First-principles data

CsMnPdF6 in P41 was studied in r²SCAN+rVV10, where its magnetic moment equals 0.22 μ_B/atom.
tetragonal GaFe in P4/mmm was studied in r2SCAN, where its magnetic moment equals 0.00 μ_B/atom.
orthorhombic Ca<sub>2</sub>AsF in Pmmn was studied in r2SCAN, where its magnetic moment equals 0.00 μ_B/atom.
tetragonal WEuN<sub>2</sub>H in P4/mmm was studied in r2SCAN, where its magnetic moment equals 1.31 μ_B/atom.
Within r²SCAN+rVV10, rhombohedral B<sub>3</sub>PS<sub>6</sub> in R3 is found to have a magnetic moment of 0.00 μ_B/atom.
Within r²SCAN+U, manganosite (manganese(II) oxide) is found to have a magnetic moment of 0.00 μ_B/atom.
hexagonal Au<sub>2</sub>K<sub>2</sub>TeS in P-62m was studied in PBE, where its magnetic moment equals 0.00 μ_B/atom.
Within r2SCAN, trigonal BeNa<sub>2</sub>H<sub>4</sub> in P-3m1 is found to have a magnetic moment of 0.00 μ_B/atom.
hexagonal AgSrAs in P6<sub>3</sub>/mmc was studied in PBEsol, where its magnetic moment equals 0.00 μ_B/atom.
potassium dawsonite (KAl(CO<sub>3</sub>)(OH)<sub>2</sub>) was studied in HSE06, where its magnetic moment equals 0.00 μ_B/atom.
cubic GaCs<sub>3</sub>F<sub>6</sub> in Fm-3m was studied in r²SCAN+rVV10, where its magnetic moment equals 0.00 μ_B/atom.
Within r²SCAN+rVV10, hexagonal Hf<sub>9</sub>S in P-6m2 is found to have a magnetic moment of 0.00 μ_B/atom.
Within r2SCAN, orthorhombic Ga<sub>2</sub>EuSe<sub>4</sub> in Cccm (remark: the magnetic order is undecided) is found to have a magnetic moment of 0.00 μ_B/atom.
tetragonal CuRbF<sub>4</sub> in P4/nmm was studied in r2SCAN, where its magnetic moment equals 0.00 μ_B/atom.
Within r²SCAN+U, tetragonal VMn<sub>6</sub>O<sub>8</sub> in P-42m is found to have a magnetic moment of 0.07 μ_B/atom.
Within r²SCAN+U, rhombohedral CrInO<sub>3</sub> in R3c is found to have a magnetic moment of 0.60 μ_B/atom.
rhombohedral Au<sub>3</sub>Na<sub>2</sub>Sb<sub>2</sub> in R-3m was studied in r2SCAN, where its magnetic moment equals 0.00 μ_B/atom.
Within PBE, tetragonal Bi<sub>2</sub>NdO<sub>4</sub>I in P4/mmm (remark: 4f moments left out) is found to have a magnetic moment of 0.00 μ_B/atom.
Within r²SCAN+rVV10, rhombohedral RhLi<sub>3</sub>Si in R-3m is found to have a magnetic moment of 0.00 μ_B/atom.
Within r2SCAN, hexagonal BePaGe in P6<sub>3</sub>/mmc (remark: the magnetic order is undecided) is found to have a magnetic moment of 0.25 μ_B/atom.
orthorhombic V<sub>2</sub>OF<sub>5</sub> in Ima2 was studied in r²SCAN+U, where its magnetic moment equals 0.38 μ_B/atom.
orthorhombic praseodymium borate was studied in r2SCAN (remark: 4f moments left out), where its magnetic moment equals 0.00 μ_B/atom.
Within r²SCAN+U, LiNiF4 in Cmm2 is found to have a magnetic moment of 0.28 μ_B/atom.
Within r2SCAN, Pd7As2Te2 in Imm2 is found to have a magnetic moment of 0.00 μ_B/atom.
hexagonal Ni<sub>5</sub>Ca in P6/mmm was studied in r2SCAN, where its magnetic moment equals 0.43 μ_B/atom.
cubic CdAgAc<sub>2</sub> in Fm-3m was studied in r2SCAN, where its magnetic moment equals 0.00 μ_B/atom.
LiBe3AlO5 in P63mc was studied in r2SCAN, where its magnetic moment equals 0.00 μ_B/atom.
Within r2SCAN, orthorhombic Bi<sub>4</sub>PtPd<sub>5</sub> in Pmm2 is found to have a magnetic moment of 0.00 μ_B/atom.
tetragonal SnPdF<sub>6</sub> in I4/m was studied in r2SCAN, where its magnetic moment equals 0.00 μ_B/atom.
Within r²SCAN+U, orthorhombic VMnKF<sub>6</sub> in Imma is found to have a magnetic moment of 0.00 μ_B/atom.
Within r2SCAN, monoclinic PtSiS in P2<sub>1</sub>/c is found to have a magnetic moment of 0.00 μ_B/atom.
rhombohedral ZnNi<sub>4</sub>LiGe<sub>2</sub> in R-3m was studied in r2SCAN, where its magnetic moment equals 0.00 μ_B/atom.